Task: estimate the DFT-PBE result for Al2Ga2InAs5(010) surface (Cm) (4.1 Å thick film).
Answer: surface energy 0.47 J/m2

Task: estimate the DFT (r2SCAN) result for Pt3PdTi4Si4 (P-43m).
Answer: volume 16.8 Å³/atom